{"compound": "cassiterite (stannic oxide)", "system": "Si incorporated on the Sn sublattice", "method": "DD-RSH-CAM", "double donor level (2+/1+) above E_v [eV]": 1.03, "double donor level (2+/1+) below E_c [eV]": 3.11, "donor level (1+/0) above E_v [eV]": 1.84, "donor level (1+/0) below E_c [eV]": 2.30}
{"compound": "BaSi2O2N2", "space_group": "Pbcn", "system": "O vacancy defect", "method": "DD-RSH-CAM", "remark": "further charges may be stable", "double donor level (2+/1+) above E_v [eV]": 3.05, "double donor level (2+/1+) below E_c [eV]": 2.74, "donor level (1+/0) above E_v [eV]": 3.33, "donor level (1+/0) below E_c [eV]": 2.46}
{"compound": "B1 potassium hydride", "system": "(210) surface, outermost layer KH, subsurface KH", "method": "r2SCAN", "energy of filled surface states above the top of the valence band [eV]": 0.16, "azimuthally averaged tensile surface stress [N/m]": 0.1}
{"compound": "L21 AlZrPd2", "system": "(110) surface, outermost layer AlZrPd2, subsurface AlZrPd2", "method": "r2SCAN", "surface energy σ [J m⁻²]": 1.50}
{"compound": "CuZnGaSe3", "space_group": "Cm", "system": "Ga vacancy", "method": "r2SCAN with HSE06 band edges", "remark": "further charges may be stable", "N_unpaired (q = -2)": 1, "N_unpaired (q = -3)": 0.00}
{"compound": "Nb2Sn2O7", "space_group": "C2/m", "system": "(11-1) surface, outermost layer 2 O, subsurface SnNb, from the bulk band edges", "method": "HSE06", "EA [eV]": 4.71}
{"compound": "marcasite-type iron diphosphide", "system": "(010) surface, outermost layer P, subsurface Fe, from the bulk band edges", "method": "r2SCAN", "EA [eV]": 5.27}
{"compound": "Pd25Ge9", "space_group": "P-3", "system": "(10-11) surface, ending in Pd (out of 3 Pd) over Pd", "method": "r2SCAN", "vacuum work function [eV]": 4.63}
{"compound": "NP-SnPtLa", "system": "(001) surface, outermost layer PtSn, subsurface La", "method": "r2SCAN", "displacement of surface platinum atoms away from the middle of the slab [angstrom]": -0.45, "displacement of surface tin atoms away from the middle of the slab [angstrom]": 0.06}
{"compound": "Ti2GeSi3", "space_group": "Pmmn", "system": "(100) surface, outermost layer Ti2GeSi3, subsurface Ti2GeSi3", "method": "r2SCAN", "displacement of surface titanium atoms away from the middle of the slab [angstrom]": -0.12, "displacement of surface germanium atoms away from the middle of the slab [angstrom]": 0.28}
{"compound": "Co3ScC", "space_group": "Pm-3m", "system": "isolated Al solute atom", "method": "r2SCAN", "remark": "it replaces Sc; with a chemical potential of -0.83 eV for the replaced atom", "heat of solution ΔH_sol from the pure element [eV]": -0.38}
{"compound": "platinum(IV) sulfide", "space_group": "R-3m", "system": "interstitial H, Δμ at the growth limit of lowest defect ΔH_f", "method": "r2SCAN+rVV10 with HSE06 band edges", "E_form at the VBM (q = +1) [eV]": 0.07, "E_form at the VBM (q = 0) [eV]": 1.46, "E_form at the VBM (q = -1) [eV]": 3.08}